r2SCAN on HSE06 geometries gives the (N_O–Ag_Zn) defect complex in wurtzite ZnO (q = 0, S = 1, approximate C1 symmetry) (remark: the ground state is unsure) a total spin population on the Ag atoms of 0.43 electrons, a total spin population on the N atoms of 0.89 electrons, a total spin population on the O atoms of 0.52 electrons and a total spin population on the Zn atoms of 0.16 electrons.